Simulation summary

Within r2SCAN meta-GGA, a (100)-oriented Ti2Pd3 surface [Cmcm, No. 63] (film 7.0 angstroms in thickness) is found to have a density of states N(E) averaged over approximately E_F ± 0.2 eV of 1.074 states/eV per atom.
SrCa4Mg [P4/mmm, No. 123] was studied in r2SCAN meta-GGA, where its density of states N(E) averaged over approximately E_F ± 0.2 eV equals 1.039 states/eV per atom.
Within r2SCAN meta-GGA, a (010) film of Hf2Co2Zn (about 10 Å thick (on the ordered crystal's own axes), with Cu for the outermost Co) is found to have a density of states N(E) averaged over approximately E_F ± 0.2 eV of 0.827 states/eV per atom.
The (010) surface of CeCoC2 [Cc] (7.8 Å film) was studied in r2SCAN+rVV10, where its density of states N(E) averaged over approximately E_F ± 0.2 eV equals 1.137 states/eV per atom.